Task: estimate the WC result for monoclinic Y2AlGaO6 (P21/c) (remark: doubtful: it includes the strain energy of another functional's geometry).
Answer: E_mix (ref. YGaO3 and YAlO3, both Pnma) 3.702 meV/atom